HSE run on MnRh2Al3 in P4/mmm, #123, -0.75% biaxial strain in the (001) plane finished: min. optical phonon freq. at Γ (imag. as negative) = 112.9 cm-1
GFN1-xTB (tight binding) run on Ga7N5As2 in R3m, #160 finished: mean atomic volume = 15.9 Å³ per atom
evGW0@r²SCAN run on MgZn3Se3Te in R3m, #160 finished: calculated lowest direct band-gap energy E_dir = 2.160 eV
mBEEF run on ScZrPd4Ga2 in P-6m2, #187 finished: density of states within about 0.2 eV of the Fermi energy = 0.607 states/eV per atom
r²SCAN+D3(BJ)-ATM run on LaBiAl2O6 in I4mm, #107 (remark: doubtful: the cell and its end members may not have kept one structure) finished: energy relative to the composition-weighted average of BiAlO3 and LaAlO3 in their P4mm forms = 8.783 meV per atom
HSE run on ordered Mg0.5Zn0.5Cl in C2/m, #12 finished: mean atomic volume = 29.6 Å³ per atom
optB88-vdW run on CoPtAl2 in Pmc21, #26 finished: E_f = -0.64 eV per atom
rMS-RPBEl run on KInMoWO8 in P3m1, #156 finished: mean atomic volume = 20.0 Å³ per atom
r²SCAN run on La2SSe2 in Immm, #71 finished: min. optical phonon freq. at Γ (imag. as negative) = 72.21 cm-1, average κL at 300 K = 4.812 W/mK, directionally averaged lattice thermal conductivity at 300 K without isotope scattering = 4.861 W/mK
r²SCAN run on Sr2PdPtSn6 in Amm2, #38 (remark: without LO-TO splitting) finished: maximum zone-center phonon frequency (no LO-TO splitting) = 193 cm-1
PBEsol+SOC run on Sr2HfS4 in I4/mmm, #139 finished: calculated VBM–CBM gap = 0.48 eV
r²SCAN run on MgCd2ZnTe4 in R3m, #160 finished: E_f = -0.67 eV per atom